## homogeneous gas-phase protolytic reaction between NbCl4F and HF producing NbCl3F2 and HCl
PBE0-D3(BJ)//ωB97X-D3(BJ) results
remark: the same calculation in ωB97M-V missed its lab check on transition metals' reaction enthalpies
molar reaction enthalpy Δ_rH at T = 298 K: -25.7 kJ mol⁻¹

## gas-phase ligand exchange between Mo(CH3)3F3 and Al(CH3)3 to form Mo(CH3)4F2 and Al(CH3)2F
ωB97M-V//ωB97X-D3(BJ) results
remark: not checked against measurements
molar reaction enthalpy Δ_rH at T = 298 K: -77.8 kJ mol⁻¹
ΔG of reaction at 100 °C and 1 bar: -75.7 kJ mol⁻¹
ΔG of reaction at 200 °C and 1 bar: -75.2 kJ mol⁻¹
ΔG of reaction at 300 °C and 1 bar: -74.8 kJ mol⁻¹
ΔG of reaction at 400 °C and 1 bar: -74.3 kJ mol⁻¹

## homogeneous gas-phase protolytic reaction between Sn(CH3O)2Cl2 and CH3OH producing Sn(CH3O)3Cl and HCl
PW6B95-D3(BJ)//ωB97X-D3(BJ) results
molar reaction enthalpy Δ_rH at T = 298 K: 61.4 kJ mol⁻¹

## abstraction reaction SiF4 + GeH3 → SiF3 + GeH3F in the gas phase
CCSD(T)//ωB97X-D3(BJ) results
molar reaction enthalpy Δ_rH at T = 298 K: 159.8 kJ mol⁻¹

## the gas-phase ligand exchange SiHCl3 + Ga(CH3)3 → SiHCl2CH3 + Ga(CH3)2Cl
ωB97M-V//ωB97X-D3(BJ) results
remark: not checked against measurements
molar reaction enthalpy Δ_rH at T = 298 K: -71.1 kJ mol⁻¹
ΔG of reaction at 100 °C and 1 bar: -74.6 kJ mol⁻¹
ΔG of reaction at 200 °C and 1 bar: -75.8 kJ mol⁻¹
ΔG of reaction at 300 °C and 1 bar: -77.1 kJ mol⁻¹
ΔG of reaction at 400 °C and 1 bar: -78.4 kJ mol⁻¹

## gas-phase reaction of VCl4 with (CH3)2NNH2 to form V(CH3N(CH3)NH)Cl3 by proton transfer and HCl elimination
r²SCAN-D4//ωB97X-D3(BJ) results
remark: the same calculation in ωB97M-V missed its lab check on transition metals' reaction enthalpies
molar reaction enthalpy Δ_rH at T = 298 K: -34.3 kJ mol⁻¹

## gas-phase protolysis Si(CH3)4 + CH3C(O)OH → Si(CH3)3(OC(CH3)(O)) + CH4
r²SCAN-D4//ωB97X-D3(BJ) results
molar reaction enthalpy Δ_rH at T = 298 K: -109.7 kJ mol⁻¹

## gas-phase protonolysis MoO2I2 + (CH3)3CNH2 → MoO2((CH3)3CNH)I + HI
r²SCAN-D4//ωB97X-D3(BJ) results
remark: the same calculation in ωB97M-V missed its lab check on transition metals' reaction enthalpies
molar reaction enthalpy Δ_rH at T = 298 K: 18.1 kJ mol⁻¹

## the gas-phase protolysis SiCl4 + CH3C(O)OH → SiCl3OC(CH3)(O) + HCl
CCSD(T)//ωB97X-D3(BJ) results
molar reaction enthalpy Δ_rH at T = 298 K: -6.9 kJ mol⁻¹

## the gas-phase abstraction Cu(P(CH3)3)(acac) + Cl → Cu(P(CH2)(CH3)2)(acac) + HCl, acac: acetylacetonate
PW6B95-D3(BJ)//ωB97X-D3(BJ) results
remark: the same calculation in ωB97M-V missed its lab check on transition metals' reaction enthalpies
molar reaction enthalpy Δ_rH at T = 298 K: -25.5 kJ mol⁻¹

## gas-phase ligand exchange Nb((CH3)3CN)(N(CH3)2)3 + Si2H6 → NbH((CH3)3CN)(N(CH3)2)2 + CH3N(CH3)SiH2SiH3
PW6B95-D3(BJ)//ωB97X-D3(BJ) results
remark: not checked against measurements
molar reaction enthalpy Δ_rH at T = 298 K: 50.1 kJ mol⁻¹

## homogeneous gas reaction in which Rh(CH2CHCH2)(CO)2 oxidatively adds SiH4 to afford RhH(CH2CHCH2)(SiH3)(CO)2
PW6B95-D3(BJ)//ωB97X-D3(BJ) results
remark: the same calculation in ωB97M-V missed its lab check on transition metals' reaction enthalpies
molar reaction enthalpy Δ_rH at T = 298 K: -4.0 kJ mol⁻¹

## gas-phase ligand exchange between HfH(CH3O)3 and BH3 to form HfH2(CH3O)2 and BH2OCH3
PBE0-D3(BJ)//ωB97X-D3(BJ) results
remark: not checked against measurements
molar reaction enthalpy Δ_rH at T = 298 K: 25.5 kJ mol⁻¹

## formation of MoO(OH)Br2F from MoO2Br2 and HF via gas-phase addition
ωB97M-V//ωB97X-D3(BJ) results
remark: not checked against measurements
molar reaction enthalpy Δ_rH at T = 298 K: -10.5 kJ mol⁻¹
ΔG of reaction at 100 °C and 1 bar: 39.9 kJ mol⁻¹
ΔG of reaction at 200 °C and 1 bar: 53.7 kJ mol⁻¹
ΔG of reaction at 300 °C and 1 bar: 67.5 kJ mol⁻¹
ΔG of reaction at 400 °C and 1 bar: 81.1 kJ mol⁻¹

## the gas-phase ligand exchange VCl4 + Al(C2H5)3 → V(C2H5)Cl3 + Al(C2H5)2Cl
ωB97M-V//ωB97X-D3(BJ) results
remark: not checked against measurements
molar reaction enthalpy Δ_rH at T = 298 K: -79.3 kJ mol⁻¹
ΔG of reaction at 100 °C and 1 bar: -85.2 kJ mol⁻¹
ΔG of reaction at 200 °C and 1 bar: -87.4 kJ mol⁻¹
ΔG of reaction at 300 °C and 1 bar: -89.8 kJ mol⁻¹
ΔG of reaction at 400 °C and 1 bar: -92.2 kJ mol⁻¹

## the gas-phase protolysis MoO2I2 + (CH3)2NNH2 → MoO2(CH3N(CH3)NH)I + HI
r²SCAN-D4//ωB97X-D3(BJ) results
remark: the same calculation in ωB97M-V missed its lab check on transition metals' reaction enthalpies
molar reaction enthalpy Δ_rH at T = 298 K: -1.5 kJ mol⁻¹

## the gas-phase ligand exchange Rh(Me-amd)(CO)2 + SiH3N(CH3)2 → Rh(N(CH3)2)(CO)2 + SiH3N(C(CH3)(NCH3))(CH3), Me-amd: N,N'-dimethylacetamidinate
PW6B95-D3(BJ)//ωB97X-D3(BJ) results
remark: not checked against measurements
molar reaction enthalpy Δ_rH at T = 298 K: 106.4 kJ mol⁻¹

## gas-phase protonolysis MoO2I2 + CH3CH(CH3)OH → MoO2(CH3CH(CH3)O)I + HI
r²SCAN-D4//ωB97X-D3(BJ) results
remark: the same calculation in ωB97M-V missed its lab check on transition metals' reaction enthalpies
molar reaction enthalpy Δ_rH at T = 298 K: -5.5 kJ mol⁻¹

## gas-phase abstraction by atomic O from Ni(tmeda)Cl2, giving Ni(CH3N(CH3)CH2CHN(CH3)CH3)Cl2 and OH, tmeda: tetramethylethylenediamine
PW6B95-D3(BJ)//ωB97X-D3(BJ) results
remark: the same calculation in ωB97M-V missed its lab check on transition metals' reaction enthalpies; spin-contaminated
molar reaction enthalpy Δ_rH at T = 298 K: -76.8 kJ mol⁻¹

## Ga(CH2)(CH3)2 + HBr abstraction channel of the gas-phase Br + Ga(CH3)3 reaction
ωB97M-V//ωB97X-D3(BJ) results
molar reaction enthalpy Δ_rH at T = 298 K: 57.0 kJ mol⁻¹
ΔG of reaction at 100 °C and 1 bar: 45.1 kJ mol⁻¹
ΔG of reaction at 200 °C and 1 bar: 41.3 kJ mol⁻¹
ΔG of reaction at 300 °C and 1 bar: 37.4 kJ mol⁻¹
ΔG of reaction at 400 °C and 1 bar: 33.3 kJ mol⁻¹

## gas-phase ligand exchange Nb((CH3)3CN)(N(CH3)2)3 + Al(CH3)2Cl → Nb((CH3)3CN)(N(CH3)2)2Cl + Al(N(CH3)2)(CH3)2
PBE0-D3(BJ)//ωB97X-D3(BJ) results
remark: not checked against measurements
molar reaction enthalpy Δ_rH at T = 298 K: -24.9 kJ mol⁻¹

## gas-phase abstraction Ru(Me-amd)2(CO)2 + OH → Ru(CH3NC(CH3)NCH2)(Me-amd)(CO)2 + H2O, Me-amd: N,N'-dimethylacetamidinate
PBE0-D3(BJ)//ωB97X-D3(BJ) results
remark: the same calculation in ωB97M-V missed its lab check on transition metals' reaction enthalpies
molar reaction enthalpy Δ_rH at T = 298 K: -139.2 kJ mol⁻¹

## gas-phase ligand exchange between GeH3Cl and BH3 to form GeH4 and BH2Cl
ωB97M-V//ωB97X-D3(BJ) results
remark: not checked against measurements
molar reaction enthalpy Δ_rH at T = 298 K: -33.3 kJ mol⁻¹
ΔG of reaction at 100 °C and 1 bar: -33.1 kJ mol⁻¹
ΔG of reaction at 200 °C and 1 bar: -32.9 kJ mol⁻¹
ΔG of reaction at 300 °C and 1 bar: -32.7 kJ mol⁻¹
ΔG of reaction at 400 °C and 1 bar: -32.4 kJ mol⁻¹

## the gas-phase ligand exchange Ga(CH3)3 + SiF4 → Ga(CH3)2F + SiF3CH3
ωB97M-V//ωB97X-D3(BJ) results
remark: not checked against measurements
molar reaction enthalpy Δ_rH at T = 298 K: -2.7 kJ mol⁻¹
ΔG of reaction at 100 °C and 1 bar: -10.0 kJ mol⁻¹
ΔG of reaction at 200 °C and 1 bar: -12.3 kJ mol⁻¹
ΔG of reaction at 300 °C and 1 bar: -14.7 kJ mol⁻¹
ΔG of reaction at 400 °C and 1 bar: -17.1 kJ mol⁻¹

## gas-phase ligand exchange Ti(N(CH3)2)2Cl2 + Zn(C2H5)2 → Ti(N(CH3)2)2(C2H5)Cl + Zn(C2H5)Cl
PBE0-D3(BJ)//ωB97X-D3(BJ) results
remark: not checked against measurements
molar reaction enthalpy Δ_rH at T = 298 K: 26.4 kJ mol⁻¹

## gas-phase protolysis Mo((CH3)3CN)2(N(CH3)2)2 + CH3OH → Mo((CH3)3CN)2(N(CH3)2)(CH3O) + HN(CH3)2
PW6B95-D3(BJ)//ωB97X-D3(BJ) results
remark: the same calculation in ωB97M-V missed its lab check on transition metals' reaction enthalpies
molar reaction enthalpy Δ_rH at T = 298 K: -25.6 kJ mol⁻¹

## the gas-phase ligand exchange Hf(CH3)3Cl + Al(CH3)3 → Hf(CH3)4 + Al(CH3)2Cl
CCSD(T)//ωB97X-D3(BJ) results
remark: not checked against measurements
molar reaction enthalpy Δ_rH at T = 298 K: 43.3 kJ mol⁻¹

## gas-phase protolysis Ni(CH2CHCH2)Cp + CH3C(O)OH → Ni(CH3C(O)O)Cp + CH3CHCH2
ωB97M-V//ωB97X-D3(BJ) results
remark: this method missed its lab check on transition metals' reaction enthalpies
molar reaction enthalpy Δ_rH at T = 298 K: -54.6 kJ mol⁻¹
ΔG of reaction at 100 °C and 1 bar: -68.5 kJ mol⁻¹
ΔG of reaction at 200 °C and 1 bar: -71.6 kJ mol⁻¹
ΔG of reaction at 300 °C and 1 bar: -74.4 kJ mol⁻¹
ΔG of reaction at 400 °C and 1 bar: -77.2 kJ mol⁻¹

## gas-phase oxygen transfer Ir(C2H4)(acac) + N2O → IrO(C2H4)(acac) + N2, acac: acetylacetonate
ωB97M-V//ωB97X-D3(BJ) results
remark: this method missed its lab check on transition metals' reaction enthalpies; strong spin-orbit coupling is left out
molar reaction enthalpy Δ_rH at T = 298 K: -272.0 kJ mol⁻¹
ΔG of reaction at 100 °C and 1 bar: -272.2 kJ mol⁻¹
ΔG of reaction at 200 °C and 1 bar: -272.5 kJ mol⁻¹
ΔG of reaction at 300 °C and 1 bar: -273.1 kJ mol⁻¹
ΔG of reaction at 400 °C and 1 bar: -273.7 kJ mol⁻¹

## homogeneous gas-phase protolytic reaction between TiCl4 and CH3CH2OH producing Ti(CH3CH2O)Cl3 and HCl
PBE0-D3(BJ)//ωB97X-D3(BJ) results
remark: the same calculation in ωB97M-V missed its lab check on transition metals' reaction enthalpies
molar reaction enthalpy Δ_rH at T = 298 K: -20.2 kJ mol⁻¹

## gas-phase ligand exchange between W(CH3)6 and SiH2Cl2 to form W(CH3)5Cl and SiH2ClCH3
PBE0-D3(BJ)//ωB97X-D3(BJ) results
remark: not checked against measurements
molar reaction enthalpy Δ_rH at T = 298 K: -70.2 kJ mol⁻¹

## gas-phase oxidative addition RhCp(CO) + SiHCl3 → RhH(SiCl3)Cp(CO)
PW6B95-D3(BJ)//ωB97X-D3(BJ) results
remark: the same calculation in ωB97M-V missed its lab check on transition metals' reaction enthalpies
molar reaction enthalpy Δ_rH at T = 298 K: -223.4 kJ mol⁻¹